First-principles data

Crystal & Symmetry & System & Functional & Surface energy σ [J/m²] \\
\hline
Mg$_{2}$ZrO$_{4}$ (1 1 -1) & C2/m, no. 12 & O termination above O and Mg & r2SCAN & 1.04 \\